Simulation summary

TaTiW₂ (P2/m) / SevenNet-0 (machine-learned potential) / bulk modulus B: 215 GPa
Ga₂AlAsSe₂S (Cm) / PBEsol / bulk modulus B: 39 GPa
CsLiTe (P6̄m2) / MACE-MPA-0 (machine-learned potential) / bulk modulus B: 17 GPa
In₆P₂AsSb₃ (P3m1) / PBEsol / bulk modulus B: 50 GPa
Sc₂CF₂ (P3̄m1) / PET-MAD-S 1.6 (machine-learned potential) / bulk modulus B: 56 GPa
Ti₂PdNi₃Al₂ (P4̄m2) / PBEsol / bulk modulus B: 179 GPa
AsCl₂Br (P1) / PET-OMat-S+D3(BJ) (machine-learned potential) / bulk modulus B: 6 GPa
V₂Nb₂MoWP₆ (R3) / PBEsol / bulk modulus B: 209 GPa
Nb₂Ni₃Co (R3̄m) / PBEsol / bulk modulus B: 241 GPa
Ba4PCl5 (Immm) / MACE-MPA-0 (machine-learned potential) / bulk modulus B: 25 GPa
PbSnO3 (R-3) / PBEsol / bulk modulus B: 40 GPa
TaMo7 (P4/mmm) / PBEsol / bulk modulus B: 271 GPa
Tl2SBr6 (Fm-3m) / LC-ωPBE / bulk modulus B: 15 GPa
Sr₄TeSI₂ (P2/m) / PBEsol / bulk modulus B: 31 GPa
SrZnSb (P6₃/mmc) / PET-OMAD-S (machine-learned potential) / bulk modulus B: 42 GPa
La₂YAlN (P4/mmm) / PBEsol / bulk modulus B: 78 GPa